Calculated properties

At the r²SCAN on HSE06 geometries level, interstitial P in zinc-blende GaP [F-43m] (charge 0, spin 1/2, about Cs symmetry, nucleus: P with 1 P at 2.10 Å and 3 Ga at 2.31 to 2.41 Å, 2.1 Å from the atom with the most spin) (remark: the isotropic part lacks core polarization) shows a ³¹P Fermi contact hyperfine constant of 33.5 MHz and an axial hyperfine parameter b of phosphorus-31 (with A∥ = a + 2b) of 51.5 MHz.
At the HSE06 level, an indium vacancy defect (Vac_In) in zinc-blende InP [F-43m] (charge -1, spin 1, about C2v symmetry, nucleus: P with 4 In at 2.56 to 2.57 Å, 4.09 Å from the atom with the most spin, mean of 4 alike) (remark: a lower, rearranged state exists; the ground state is unsure; the isotropic part lacks core polarization) shows a ³¹P Fermi contact hyperfine constant of 16.1 MHz and an axial hyperfine parameter b of phosphorus-31 (with A∥ = a + 2b) of 7.78 MHz.
According to PBEsol on HSE06 geometries, As on Si's site next to P on Si's site in α-quartz SiO2 [P3221] (charge -1, spin 1/2, about C1 symmetry, nucleus: P with 4 O at 1.45 to 1.57 Å, part of the defect, 3.87 Å from the atom with the most spin) (remark: this charge is never the stable one; the isotropic part lacks core polarization; in a test radical the isotropic part was over 25% off the all-electron value) has a ³¹P Fermi contact hyperfine constant of 30.2 MHz and an axial hyperfine parameter b of phosphorus-31 (with A∥ = a + 2b) of 2.62 MHz.